First-principles data

Calculations on tetragonal Zn4La [I4/mmm, tetragonal] with HSE yield a density of states within about 0.2 eV of the Fermi level of 0.215 states/eV per atom.
Calculations on tetragonal NbPdGe [I4mm, tetragonal] with r²SCAN yield a density of states within about 0.2 eV of the Fermi level of 0.654 states/eV per atom, a mean Fermi velocity of 3.548 10⁵ m/s, a Drude plasma energy (mean over directions) of 4.312 eV, a Drude plasma energy (in the basal plane) of 4.824 eV, a Drude plasma energy (along c) of 3.040 eV and a resistivity times mean free path, ρλ (mean over directions) of 12.22 10⁻¹⁶ Ω m².
With GGA-PBEsol, we obtain for rhombohedral RhCo4 [R-3m, rhombohedral] a density of states within about 0.2 eV of the Fermi level of 1.273 states/eV per atom, a spin polarisation near the Fermi level of -39.56 %, a shear modulus (Hill average) of 118.4 GPa, a Young's modulus (Hill average) of 304.9 GPa, an elastic constant C11 of 432.6 GPa and an elastic constant C12 of 159.7 GPa.
Calculations on tetragonal NbZrGe2As2 [P4mm, tetragonal] (in the unit cell of HfZrGe2As2) with GGA-PBEsol yield a density of states within about 0.2 eV of the Fermi level of 0.268 states/eV per atom.
Calculations on rhombohedral Ta6Nb [R-3, rhombohedral] with BLYP yield a density of states within about 0.2 eV of the Fermi level of 1.402 states/eV per atom.
With GGA-PBEsol, we obtain for monoclinic MgCuAl4 [C2/m, monoclinic] a density of states within about 0.2 eV of the Fermi level of 0.363 states/eV per atom.
Calculations on ThCr2Si2-type SrCo2Si2 [I4/mmm, tetragonal] ((001) in-plane biaxial strain of -0.5%) with SOGGA yield a density of states within about 0.2 eV of the Fermi level of 0.427 states/eV per atom, an energy relative to the unstrained cell of 0.532 meV/atom and a mean in-plane stress, positive in tension of -1.108 GPa.
With HSE12s+SOC, we obtain for rhombohedral BaPdZn2 [R-3m, rhombohedral] ((0001) in-plane biaxial strain of +3.6%) a density of states within about 0.2 eV of the Fermi level of 0.489 states/eV per atom, a mean Fermi velocity of 6.047 10⁵ m/s, an energy relative to the unstrained cell of 23.13 meV/atom and a mean in-plane stress, positive in tension of 3.998 GPa.